We ran r²SCAN on CaCo6Sb4 (P-6m2) and found that its net magnetic moment μ is 0.59 μ_B/atom.
When Hf2Pd2AlSb (I-42d) is calculated with r²SCAN, the mean Bader effective charge Q_B of Hf is 1.70 e, the mean Bader effective charge Q_B of Pd is -2.10 e, the mean Bader effective charge Q_B of Al is 1.25 e and the mean Bader effective charge Q_B of Sb is -0.44 e.
We ran r2SCAN+U on LaScNpO6 (P-31c) and found that its mean Bader effective charge Q_B of La is 2.28 e, its mean Bader effective charge Q_B of Sc is 2.09 e, its mean Bader effective charge Q_B of Np is 2.81 e and its mean Bader effective charge Q_B of O is -1.20 e.
We ran r2SCAN+rVV10 on monoclinic InPSe2S2 (C2, No. 5) and found that its G is 13.4 GPa, its E is 34.1 GPa, its Poisson ratio (ν) is 0.27, its D_calc is 3.93 g/cc, its inverse volume compressibility is 24.0 GPa and its universal anisotropy index A^U is 2.3.